DFT results

Task: estimate the LC-ωPBE-D3(BJ)/SMD//B3LYP-D4 result for the aqueous reaction CH3COOH + SiF2(OH)(OSiH3) → SiF2(OH)(OC(O)(CH3)) + SiH3(OH) (undissociated molecules at 1 mol/L in pure water, no explicit solvent) (remark: checked against only a few measurements).
Answer: reaction free energy at 25 °C 38.0 kJ mol⁻¹

Task: estimate the LDA on r2SCAN+rVV10 geometries result for a shorted capacitor of tetragonal (P4mm) KNbO3 (001) between Ru-ended RuAl(001) electrodes (17 cation planes thick, ending in KO, CsCl-type RuAl strained to fit the film, abrupt single-domain model) (remark: not checked against measurements; the electrode is strained by up to 5.8%; sensitive to the k-mesh; carriers spilled into the film in r2SCAN+rVV10, so barriers and fields reflect a pinned band edge, not the interface).
Answer: internal electric field along the film normal (positive along the polarization) -1.2 MV/cm